Computed values

| Compound | Space group | System | Method | Remark | Result |
|---|---|---|---|---|---|
| InSnSiN3 | P2_1, no. 4 | - | r²SCAN+rVV10 | - | magnetic moment 0.0 μB/atom |
| Y2GaP3 | Imm2, no. 44 | spin-restricted | r²SCAN+rVV10 | - | volume 22 Å³/atom |
| Ta3Nb2Ir15 | R-3m | - | r2SCAN | - | shear modulus 214 GPa; Young's modulus 531 GPa |
| Be3Te8SeO16F12 | P1, no. 1 | - | HSE06+D3 | - | magnetic moment 0.0 μB/atom |
| NiAuO2(NO3) | Pbca, no. 61 | - | r²SCAN+rVV10 | - | volume 12 Å³/atom |
| Th2C2Sb | C2/c | - | r2SCAN | - | volume 22 Å³/atom |
| AcFe2Ge2 | I4/mmm, no. 139 | j: 0.95, double counting: fixed, bands: r2scan, kelvin: 600 | r²SCAN+DMFT at 600 K with J = 0.95 eV and a fixed double counting | - | magnetic ions' share of the states at the poorer edge of the gap by DMFT, taken as 0 if there is no gap or a wide band sets it 0.00 % |
| Bi2CuO6 | P2_1/c, no. 14 | - | r2SCAN | - | formation energy -0.8 eV/atom |
| nickel stannate | R3c, no. 161 | - | r²SCAN+U | - | magnetic moment 0.0 μB/atom |
| Sc3Zr3IrSb2 | P-62m, no. 189 | - | PBEsol | - | density 7.23 g/cm³; energy above competing phases 43 meV/atom; states at Fermi level 1.41 per eV per atom |
| GaTiO3 | P-31m | - | r²SCAN+U | - | calculated band gap 1.9 eV |
| Cu2Sn2O5 | P1, no. 1 | - | r²SCAN+rVV10 | - | formation energy -1.4 eV/atom |
| Fe3Pd2Pt | P4/mmm | - | r²SCAN with spin-orbit coupling, self-consistent | - | self-consistent anisotropy constant K in r2SCAN 3.45 MJ/m³; self-consistent anisotropy energy per magnetic atom in r2SCAN 0.593 meV |
| Cu2FeF6 | Cmcm, no. 63 | - | r²SCAN+U | the magnetic order is undecided | magnetic moment 0.0 μB/atom |
| Cs16Ni7MnF48 | Fm-3m, no. 225 | - | r²SCAN+U | - | formation energy -2.5 eV/atom |
| Au2RuTe3 | Pm, no. 6 | - | r²SCAN+rVV10 | - | volume 23 Å³/atom |